Computed values

Compound  System  Theory  Density of states within about 0.4 eV of the Fermi level [states/eV per atom]
B20 PdAl  magnesium substituting for palladium (MgPd), 25% Mg  PBEsol+D3(BJ)  0.253